Computed values

formula; symmetry; case; functional; remark; volume [Å³ per atom]
rhombohedral In₃BNAs₃; R3m, no. 160; -; DFT (PBEsol); -; 22.6
orthorhombic Ti₃SnO₈; Immm, no. 71; -; PET-OMat-S (machine-learned potential); -; 11.2
hexagonal Ru₉Pt; P-6m2, no. 187; -; GFN1-xTB (tight binding); -; 14.6
trigonal Cd₂Mg₆S₅Te₃; P3m1, no. 156; (0001)-plane biaxial strain: -0.5%; r2SCAN meta-GGA; -; 26.9
CoIrNiAl; Pmmm; -; PET-OMat-S (machine-learned potential); -; 12.4
trigonal Pt₃S₂Se₂Te₂; P3m1, no. 156; -; r²SCAN+rVV10; -; 21.6
rhombohedral Pt₃Mn₄; R3, no. 146; at a pressure of 20 GPa; MACE-MPA-0 (machine-learned potential); not the ground state; 12.7
hexagonal MoSe₂; P-6m2, no. 187; at a pressure of 4 GPa; MACE-MPA-0+D3(BJ) (machine-learned potential); -; 19.4
Ba2VInAl2S8; P-42m; -; DFT-LDA; -; 24.8
orthorhombic K₂SiAsP; Ima2, no. 46; -0.8% [001] uniaxial strain; HSE06 hybrid DFT; -; 28.5
TiMnAs; P-62m; spins parallel; r2SCAN meta-GGA; doubtful; 15.0
Ti4S4Se3Te; P3m1; -; r²SCAN+D3(BJ); -; 21.0